Calculated properties

* clean Cu(111), band of the rock of CH3 bonded to Si (the highest in wavenumber of 3 such; 3 modes per cell) at the reacting site after the step SiMe3(NMe2) → SiMe3* + NMe2*, in-plane cell area of 0.9 nm²: rev-vdW-DF2 (remark: such values missed their lab check in r2SCAN+rVV10; the product may have lower forms) ω_harm (intensity-weighted mean) 813 1/cm
* a free-standing (111) film of 5 cation layers cut from cubic (Fm-3m) HfO2, with 2 × (O replaced by 2 F) on each face per 44 Å² cell: r2SCAN+rVV10 (remark: not checked against measurements; the film left that phase as it relaxed, and what it became depends on the search; the k-mesh can miss a band edge) ionization energy averaged over both surfaces 9.46 eV, mean electron affinity of the two faces 4.04 eV, computed bandgap (counting any surface states) 5.43 eV
* α-cristobalite SiO2(101) with 4.9 single silanols per nm², band of the bend of OH bonded to Si (mixed with the Si-O stretch of OH bonded to Si; motion of the slab's own bonds; one mode per cell) at the reacting site after the step O-Hf(C5H5)(NMe2)2* → O-HfH(C5H5)(NMe2)* + MeN=CH2 (earlier: HfCp(NMe2)3 binds at O-H and loses NMe2 as HNMe2), 1.6 nm² cell: r2SCAN+rVV10 (remark: not checked against measurements; the product may have lower forms) IR band intensity per simulation cell (electric field along the surface normal) 0.8 km/mol
* Cu_3 on clean IrO₂(110), no reaction with the surface: PBEsol (remark: the same calculation in r2SCAN+rVV10 missed its lab check; may include a change of the surface itself; the thin slab distorts) energy change on going from the flat-lying to the heaped or upright form 0.70 eV
* tetragonal (P42/nmc) Hf₀.₅Zr₀.₅O₂ co-doped with 12.5 at.% Sc and 6.25 at.% Mo (cation basis), fully relaxed Hf₁₃Zr₁₃Sc₄Mo₂O₆₄ supercell, one special quasi-random structure: PBEsol (remark: the same calculation in r2SCAN+rVV10 missed its lab check; the tetragonal cell is distorted, and is tetragonal only on average) εr^S (static, mean) 40.7, minimum principal static dielectric constant (clamped, constant strain) 24.3, intermediate principal low-frequency dielectric constant at constant strain, ionic plus electronic 41.9, maximum principal value of the clamped static dielectric tensor (constant strain) 55.8
* a-InGaZnO (In:Ga:Zn = 1:4:1), O atom (bonded to 2 Ga and 1 Zn; 2.89 Å from the defect) at an O vacancy holding one H (charge -1; as H on metal; the missing O was bonded to 1 In, 1 Ga and 2 Zn; nearest metals Zn at 1.9 Å, Zn at 2.0 Å, Ga at 2.2 Å, In at 2.2 Å and Ga at 3.4 Å): r²SCAN (remark: not checked against measurements; a learned potential made the glass; metals trap two of the electrons, and in HSE06 such forms are almost never as stable as charge +1; includes a lasting rearrangement of the glass; without the cell's charged background, about 0.2 eV higher per unit of positive charge; with the core hole its sign may differ) initial-state chemical shift of the O 1s binding energy from its mean in the defect-free film 0.18 eV, O 1s binding energy shift in the initial-state approximation, relative to the same atom without the defect 0.09 eV
* a-InGaZnO (In:Ga:Zn = 4:1:1), In atom (bonded to 6 O; 3.73 Å from the defect) at interstitial H (charge -1; as H on metal; nearest metals Zn at 1.7 Å, In at 1.9 Å, In at 3.1 Å, Zn at 3.2 Å and In at 3.2 Å): HSE06 on r2SCAN geometries (remark: such values missed their lab check, which had only other elements; a learned potential made the glass; usually not the lowest form at this charge) ¹¹⁵In quadrupolar coupling constant C_Q 122 MHz
* monoclinic Ga₂O₃, Sn_Ga-Ca_Ga, charge 0, on the Ga site with 6 O at 1.94 to 2.07 Å, atom: Sn with 6 O at 2.02 to 2.12 Å, part of the defect: HSE06 ΔSCF on r2SCAN geometries (remark: such values missed their lab check, which had only other elements) Sn 3d BE shift referenced to the tin-on-gallium defect with charge +1 -0.42 eV
* amorphous InGaO_x (In/Ga = 2/1), O atom (bonded to 3 In and 1 Ga; 3.79 Å from the defect) at interstitial H (charge -1; as a hydroxyl; nearest metals In at 2.5 Å, In at 2.7 Å, In at 2.7 Å, In at 2.7 Å and In at 2.8 Å): r²SCAN (remark: such values missed their lab check; a learned potential made the glass; metals trap two of the electrons, and in HSE06 such forms are almost never as stable as charge +1; includes a lasting rearrangement of the glass) ¹⁷O quadrupolar coupling constant C_Q -2.52 MHz, asymmetry ηQ of the quadrupole coupling tensor 0.81
* dissociation of adsorbed CN into adsorbed C and N atoms on the Co/Si-terminated CoSi₂(110) surface: r2SCAN+rVV10//rev-vdW-DF2 (remark: not checked against measurements) ΔEr (each adsorbed species calculated separately) 0.25 eV
* a-InGaZnO (In:Ga:Zn = 3:2:1), In atom (with a share of the trapped electrons; neighbours O at 2.16, 2.17, 2.21, 2.22 and 2.28 Å; nearest metal In at 2.92 Å; 4.47 Å from the defect) at interstitial H (charge -1; as a hydroxyl; nearest metals Ga at 2.3 Å, Ga at 2.5 Å, In at 2.6 Å, In at 3.1 Å and In at 3.2 Å): r²SCAN (remark: such values missed their lab check, which had only other elements; a learned potential made the glass; metals trap two of the electrons, and in HSE06 such forms are almost never as stable as charge +1; includes a lasting rearrangement of the glass) ¹¹⁵In quadrupolar coupling constant C_Q -95 MHz, asymmetry ηQ of the quadrupole coupling tensor 0.69
* bare RuAl(110), ordered monolayer of the phosphonic acid C6H7O3P (R-PO(OH)2 → RPO3* + H2, R = phenyl), 3.19 molecules per nm², 2 per cell: rev-vdW-DF2 (remark: this kind of calculation missed its lab check; r2SCAN+rVV10's magnetism here may be an artefact; the molecules pull a cation off the surface, and may etch it) molecular layer thickness, taken as the vertical distance from the uncoated surface's top atom to the layer's top atom, H not counted 6.7 Å
* reaction MoO2(acac)2* → MoO2(acac)* + acac* on Mo(321) precovered with 9.0 NH per nm², 1.67 nm² cell, acac: acetylacetonate: rev-vdW-DF2 (remark: this method missed its lab check on clean surfaces' barriers; the barrier may be far too high, as the path may not begin at the reactant's lowest pose; the surface itself rearranges; the layer rearranges into a higher form than its reference, and a lower one may exist; the search may have missed a lower arrangement of the layer; any barrier to entering the layer is left out; only an estimate, as no saddle converged) ETS relative to the gas-phase reactant -2.49 eV
* Re diffusion along the (10-12)[1-210] symmetric tilt grain boundary in hcp Ru: r²SCAN (remark: this method missed its lab check) energy of substitutional Re above the most favourable Re configuration there 0.00 eV, relative energy of the substitutional Re–vacancy pair on Ru sites, referenced to the most stable Re state there 1.55 eV
* SiH₃CH₃(ads) on C54-TiSi₂(111) (Si-term., 17.6 Ti/nm² preadsorbed), in-plane cell area 1.36 nm²: r2SCAN+rVV10//rev-vdW-DF2 (remark: the same calculation in rev-vdW-DF2 missed its lab check on clean surfaces; the program warned about an electronic state; an adsorbed state may be short-lived; it may split as it lands; it binds differently on the clean surface) change in adsorbate binding energy from the clean surface (positive = weakened, negative = strengthened) -1.90 eV
* hydrolysis of the Si–N bond in the silicon nitride cluster model Si(NH₂)₂(OH)-NHSiH₃ by water in aqueous solution, associative reaction in pure water with 6 more waters included explicitly: LC-ωPBE-D3(BJ)/SMD//B3LYP-D4 (remark: this method missed its lab check; the change with temperature is unreliable; ωB97M-V's Si-N barriers are far below those from measured etch rates) log₁₀(k_TST/s⁻¹) per bond (pure H₂O, 80 °C) 4.4, log₁₀(k_TST/s⁻¹) per bond (pure H₂O, 160 °C) 4.0
* amorphous Ga-Zn oxide (Ga:Zn = 1:1), Ga atom (bonded to 4 O; 2.91 Å from the defect) at an O vacancy holding two H (charge 0; as two H on metals; the missing O was bonded to 2 Ga and 1 Zn; nearest metals Ga at 1.8 Å, Ga at 1.9 Å, Zn at 2.4 Å, Zn at 2.6 Å and Ga at 3.4 Å): r²SCAN (remark: such values missed their lab check; a learned potential made the glass; includes a lasting rearrangement of the glass) ⁷¹Ga NMR quadrupolar coupling parameter C_Q -16.1 MHz, asymmetry ηQ of the quadrupole coupling tensor 0.53
* formation of [TeOF(OH)₂]⁻ from aqueous [TeF(OH)₃(H₂O)] with release of H₂O and H⁺: LC-ωPBE-D3(BJ)/SMD//B3LYP-D4 with no outer waters and a literature proton hydration energy (remark: the same calculation in ωB97M-V/SMD missed its lab check; the method's mean absolute error on like measurements is 4.1 log units) pKa (25 °C) 7.1
* Ca interstitial in a-Ga₂O₃, charge: +2, configurational average over supercells: r²SCAN (remark: not checked against measurements; a learned potential made the glass; a lower path may be missing) diffusion barrier for 10 Å of travel starting at the global-minimum site 3.36 eV
* gaseous ZrH2, name: zirconium dihydride: binary-encounter-Bethe (BEB) theory on G0W0 levels//ωB97X-D3(BJ) (remark: not checked against measurements) total EI cross section (8 eV) 0.272 Å², total EI cross section (10 eV) 0.945 Å², total EI cross section (12 eV) 2.08 Å², total EI cross section (15 eV) 3.65 Å², total EI cross section (20 eV) 5.42 Å², total EI cross section (30 eV) 7.03 Å²
* Tl-doped InP (F-43m, 6.25% of In sites substituted, 1.2×10²¹ cm⁻³), periodically arranged neutral impurities, cell dimensions from r2SCAN+rVV10 for the undoped crystal, no spin-orbit interaction: HSE06 on r2SCAN geometries (remark: not checked against measurements) no. of free carriers per dopant (host conduction or valence band) 0.00, computed Eg (undoped host) 1.389 eV, computed minimum filled-to-empty band gap E_gap of the doped material across the Brillouin-zone sampling points 1.279 eV
* homogeneous gas-phase silylation step ZrF₄ + SiH₂Cl₂ → Zr(SiHCl₂)F₃ + HF: ωB97X-D3(BJ) singlet TS entropy relative to isolated reactants (T = 298 K, p = 1 bar) -149.5 J/(mol K), ΔZPVE from the separated reactants to the singlet TS -0.9 kJ mol⁻¹
* surface step Hhfac(a) → hfac(a) + H(a) on a Rh(100) slab, Hhfac: hexafluoroacetylacetone (enol), hfac: hexafluoroacetylacetonate: rev-vdW-DF2 O-H bond length in the transition state (breaking bond) 1.36 Å, ν‡ (magnitude of the imaginary frequency, fixed slab) 1214 1/cm, net Bader charge of the adsorbate at the transition state -0.86 e, zero-point energy correction to the forward activation energy -0.20 eV
* non-crystalline Al₂O₃ carrying 7.2 OH per nm² of surface, Hf atom (bonded to 4 O, and to 3 O of the surface) of intact adsorbed Hf(OEt)4, 0.45 nm⁻² coverage: r2SCAN ΔSCF on r2SCAN+rVV10 geometries (remark: not checked against measurements; one small patch, and a learned potential made the glass; the surface is metastable, as it has a lower form; a bond of the surface opens; less sure for a transition metal in a compound) core-level Hf 4f7/2 binding-energy shift (relative to Hf bonded to 4 O in gaseous Hf(OEt)4) -0.36 eV, initial-state part of the Hf 4f7/2 shift (relative to Hf bonded to 4 O in gaseous Hf(OEt)4) 0.49 eV, final-state (screening) part of the Hf 4f7/2 shift (relative to Hf bonded to 4 O in gaseous Hf(OEt)4) -0.85 eV
* TiPt₃ (space group Pm3̄m), mode I cleavage on (111), L1₂ structure, cleaved between planes 2.26 Å apart, both faces terminated by mixed Pt–Ti layers: r²SCAN (remark: not checked against measurements) relaxed cleavage energy (sum over both faces, 1×1 cell) 3.67 J/m^2, sum of the unrelaxed surface energies of the two cleavage faces (γ1 + γ2) 4.00 J/m^2, ideal cleavage strength (rigid separation) 30.6 GPa, opening displacement at peak traction 0.5 Å, unrelaxed cleavage energy per broken bond 0.55 eV
* AlV₂C (space group P6₃/mmc), Cl bound to the C vacancy, Cl in 6-fold V coordination: r²SCAN (remark: not checked against measurements) ZPE-uncorrected E_bind(Cl_i–vacancy) with attraction taken as positive 2.11 eV, Eb of interstitial Cl to the vacancy (with ZPE, Eb > 0 for attraction) 2.09 eV
* interstitial O₂ in an amorphous In–Ga–Zn oxide with atomic ratio In:Ga:Zn = 2:1:3, at a site beside a void where it rests at charge 0 as a triplet O₂ molecule, O–Zn bonds of 2.28 Å and 2.19 Å, Fermi level at the conduction band minimum, against O₂ gas: HISS (remark: a learned potential made the glass; not checked against measurements, and a related check on crystals missed; without dispersion; one site in one model) formation energy of the defect in the -1 charge state -0.07 eV, formation energy of the defect in the -2 charge state -1.01 eV
* clean Pt(111), ordered monolayer of the carboxylic acid C9H18O2 (R-COOH → RCOO* + ½ H2, R = octyl), surface density 5 molecules per nm², 1 in each cell: optB88-vdW on rev-vdW-DF2 geometries (remark: this kind of calculation missed its lab check; such changes were mostly too negative; noisy by about 0.05 eV) ΔΦ -2.14 eV
* bare TiN(100), surface Ti atom (bonded to 5 N, and to N of the adsorbate; level with the adsorbate-free surface's top heavy atom; one of 2 alike) beside the adsorbed product of the step Zr(NMe2)4 → Zr(NMe2)3* + NMe2*, coverage 0.86 per nm²: RPBE ΔSCF on r2SCAN+rVV10 geometries (remark: its lab check passed, but had no case like this; the program warned about the relaxation's electronic state; the product may have lower forms) Ti 2p3/2 binding energy shift relative to the substrate peak -0.03 eV
* Ir(111), with a quarter layer of O in fcc hollows (2×2), after adsorbing 11.8 F per nm², 1.02 nm² cell: r2SCAN+rVV10 (remark: a rebuilt layer, which a real surface needn't reach; from a provisional projection; r2SCAN+rVV10's magnetism here may be an artefact) mean Ir–O back-bond ICOHP on the unmodified surface (bonds that stay intact, surface Ir later lifted and bonded to 3 added F) -3.41 eV, ICOHP_avg of retained Ir–O back bonds following the modification step (lifted surface Ir coordinated by 3 introduced F) -4.40 eV
* wurtzite ZnO (0001) slab model (space group P63mc, 7 cation layers, no substrate), 2×2 cell, with 2 × (OH⁻ added on the positive face and H⁺ added on the negative face), doped with 1 In for Zn and 1 N for O per 36 Å² cell, dopants in the middle layers: LDA on r2SCAN+rVV10 geometries (remark: not checked against measurements; sensitive to the arrangement of H; its sign can depend on which middle layer the dopants took) change in E_vac(positive polar face) − E_vac(negative polar face) due to doping -0.36 eV
* A-type La₂O₃, vanadium substituting for La, charge +1, spin 1/2, about Cs symmetry, nucleus: La with 7 O at 2.37 to 2.72 Å, 3.97 Å from the atom with the most spin, mean of 2 alike: HSE06 atomic spin population (Voronoi partitioning) 0.001 electrons